Calculated properties

Mg2IrCu3 (R-3m), (10-14) surface | DFT (r2SCAN) | specific surface energy 1.61 J/m2
Pd8Se (I4/mmm), (211) slab | DFT (r2SCAN) | specific surface energy 1.13 J/m2